Crystal & Method & Unrelaxed separation energy per unit area [J m-2] & Vertical separation dz at the interface [Å] & Contact work function [eV] & Vacuum level shift on adding the 2D layer [eV] \\
\hline
single-layer WSSe (Se side down) supported on Au(110) & r²SCAN+rVV10 & 0.719 & 2.67 & 5.08 & -0.159 \\